DFT results

HSE predicts that CaCoO(AsO4) (C2/c) has a calculated band gap of 3.17 eV.
HSE gives Sc$_{2}$Zr$_{8}$O$_{19}$ (P$\bar{4}$m2) a calculated band gap of 4.10 eV.